Compound; Space group; Functional; Remark; Result
ordered Mg0.25Zn0.75Se; Pmm2; r2SCAN; without LO-TO splitting; highest phonon wavenumber at q = 0 (without LO–TO splitting) 306 1/cm
ordered Ga0.2Al0.8P; R3m; r2SCAN; -; "D_calc 2.693 g cm⁻³; mean distance to the closest neighbouring atom 2.369 Å; a 3.871 Å; cell length c 47.40 Å; average distance from the P site to its 4 nearest neighbors 2.370 Å"